Computed values

Formula & Space group & Functional & net magnetization [μB/atom] \\
\hline
Ba$_5$Bi$_3$O & #140 & r2SCAN+rVV10 & 0.00 \\